DD-RSH-CAM run on orthorhombic PbZrO3, interstitial Ru atom (remark: this charge state isn't settled) finished: nearest-neighbour Ru–O distance, charge state -2 = 2.10 Å, nearest-neighbour Ru–O distance, charge state -4 = 2.11 Å